{"formula": "Li9Al4", "sg": "C2/m, No. 12", "case": "r²SCAN geometry, b < c < a setting", "xc": "LAK + Boltzmann transport with a constant mean free path", "remark": "not checked against measurements", "transverse orbital magnetoresistance ratio averaged over three axes for field times mean free path of 100 T nm [%]": 2.1, "transverse orbital magnetoresistance ratio averaged over three axes for field times mean free path of 1000 T nm [%]": 47, "three-axis-averaged longitudinal orbital magnetoresistance at Bλ = 100 T·nm [%]": 0.75, "three-axis-averaged longitudinal orbital magnetoresistance at Bλ = 1000 T·nm [%]": 15}